DFT results

We ran r2SCAN meta-GGA on tetragonal Cu3NiCa2Sb4 (P-4m2) and found that its ε_2 at 3 eV excluding the intraband (Drude) term is 11 and its ε_2 at 5 eV excluding the intraband (Drude) term is 6.6. We ran r2SCAN meta-GGA on Sc3Ru2Ir (P4/mmm) and found that its ε_2 at 0.5 eV excluding the intraband (Drude) term is 51, its ε_2 at 0.75 eV excluding the intraband (Drude) term is 21, its ε_2 at 1 eV excluding the intraband (Drude) term is 20, its ε_2 at 1.25 eV excluding the intraband (Drude) term is 13, its ε_2 at 1.5 eV excluding the intraband (Drude) term is 8.2 and its ε_2 at 2 eV excluding the intraband (Drude) term is 9.4. We ran r2SCAN meta-GGA on hexagonal Zn9Cu2Sc (P6/mmm) and found that its ε_2 at 0.5 eV excluding the intraband (Drude) term is 100, its ε_2 at 0.75 eV excluding the intraband (Drude) term is 65, its ε_2 at 1 eV excluding the intraband (Drude) term is 47, its ε_2 at 1.25 eV excluding the intraband (Drude) term is 34, its ε_2 at 1.5 eV excluding the intraband (Drude) term is 36 and its ε_2 at 2 eV excluding the intraband (Drude) term is 29. When monoclinic Sn5Mg7 (C2/m) is calculated with r2SCAN meta-GGA, the ε_2 at 0.5 eV excluding the intraband (Drude) term is 26, the ε_2 at 0.75 eV excluding the intraband (Drude) term is 15, the ε_2 at 1 eV excluding the intraband (Drude) term is 17, the ε_2 at 1.25 eV excluding the intraband (Drude) term is 10, the ε_2 at 1.5 eV excluding the intraband (Drude) term is 8.6 and the ε_2 at 2 eV excluding the intraband (Drude) term is 19. When orthorhombic CuPtSb (Cmce) is calculated with r2SCAN meta-GGA, the ε_2 at 0.5 eV excluding the intraband (Drude) term is 75, the ε_2 at 0.75 eV excluding the intraband (Drude) term is 71, the ε_2 at 1 eV excluding the intraband (Drude) term is 54, the ε_2 at 1.25 eV excluding the intraband (Drude) term is 42, the ε_2 at 1.5 eV excluding the intraband (Drude) term is 29 and the ε_2 at 2 eV excluding the intraband (Drude) term is 17. We ran r2SCAN meta-GGA on CaScZr2N4 (Imma) and found that its ε_2 at 3 eV excluding the intraband (Drude) term is 4.9 and its ε_2 at 5 eV excluding the intraband (Drude) term is 4.3. We ran r2SCAN meta-GGA on tetragonal Ag2CaP2 (I4/mmm) and found that its ε_2 at 3 eV excluding the intraband (Drude) term is 9.0 and its ε_2 at 5 eV excluding the intraband (Drude) term is 10. When tetragonal AgPd4Sr2Sb3 (P-4m2) is calculated with r2SCAN meta-GGA, the ε_2 at 3 eV excluding the intraband (Drude) term is 8.3 and the ε_2 at 5 eV excluding the intraband (Drude) term is 6.1. When hexagonal Os2Ca2I (P63/mmc) is calculated with r2SCAN+rVV10, the ε_2 at 0.5 eV excluding the intraband (Drude) term is 16, the ε_2 at 0.75 eV excluding the intraband (Drude) term is 12, the ε_2 at 1 eV excluding the intraband (Drude) term is 21, the ε_2 at 1.25 eV excluding the intraband (Drude) term is 17, the ε_2 at 1.5 eV excluding the intraband (Drude) term is 7.7 and the ε_2 at 2 eV excluding the intraband (Drude) term is 5.5. We ran r2SCAN+rVV10 on Te3Se (P4/mmm) and found that its ε_2 at 3 eV excluding the intraband (Drude) term is 0.51 and its ε_2 at 5 eV excluding the intraband (Drude) term is 0.20. We ran r2SCAN meta-GGA on monoclinic SnSc6Sb2Se3 (C2/m) and found that its ε_2 at 3 eV excluding the intraband (Drude) term is 9.8 and its ε_2 at 5 eV excluding the intraband (Drude) term is 7.5. We ran r2SCAN meta-GGA on orthorhombic CuCaGe2 (Cmcm) and found that its ε_2 at 3 eV excluding the intraband (Drude) term is 14 and its ε_2 at 5 eV excluding the intraband (Drude) term is 7.9.